Q: What does DFT (r2SCAN) give for a (100)-oriented surface of Ag8AuPt2 in C2/m (d_slab = 14.0 Å)?
A: The surface energy is 1.57 J/m2.

Task: estimate the hybrid DFT (HSE06) result for a (100)-oriented surface of SrSbO2Cl in Cmcm (d_slab = 11.3 Å).
Answer: surface energy 0.75 J/m2

Q: What does PET-OMAD-S (machine-learned potential) give for a (11-20)-oriented surface of CuPt-ordered GaInSb2 in R3m (d_slab = 6.7 Å)?
A: The surface energy is 0.45 J/m2.

Q: What does DFT (PBEsol) give for the (010) surface of GaAl2N3 in Cc (4.7 Å film)?
A: The surface energy is 2.28 J/m2.

Q: What does SCAN+rVV10 give for the (010) surface of YAsS in Pnma (7.5 Å film) (remark: doubtful: it includes the strain energy of another functional's geometry)?
A: The surface energy is 1.13 J/m2.

Task: estimate the PET-OMat-S (machine-learned potential) result for the (100) surface of YIr2GaSi in P4/nmm (8.1 Å film).
Answer: surface energy 1.55 J/m2

Q: What does PET-OMat-S (machine-learned potential) give for a (110)-oriented surface of VNbTi in P4/nmm (d_slab = 8.9 Å)?
A: The surface energy is 1.78 J/m2.

Q: What does DFT (PBEsol) give for a (110)-oriented surface of AuIrTi4 in P4/mmm (d_slab = 8.6 Å)?
A: The surface energy is 2.20 J/m2.